We ran optPBE-vdW on a neutral Rh vacancy in VRhSb (F-43m) (24-atom cell) and found that its DOS near E<sub>F</sub> (about ±0.4 eV) is 0.780 states/eV per atom, its near-E<sub>F</sub> spin polarization is 66.18 %, its total spin moment m<sub>s</sub> of the cell is 8.999 Bohr magnetons and its highest spin magnetic moment among all atomic sites is 2.008 Bohr magnetons. We ran HSE12 on Al<sub>Ge</sub> in Ti<sub>3</sub>Ge (No. 139) (site fraction 1/9) and found that its DOS near E<sub>F</sub> (about ±0.4 eV) is 0.542 states/eV per atom. We ran r2SCAN-L on gamma-CuTi-type AgTi and found that its DOS near E<sub>F</sub> (about ±0.4 eV) is 0.576 states/eV per atom. We ran r2SCAN on Hf<sub>Co</sub> in Co<sub>3</sub>Si (No. 194) (site fraction 1/18) and found that its DOS near E<sub>F</sub> (about ±0.4 eV) is 1.042 states/eV per atom.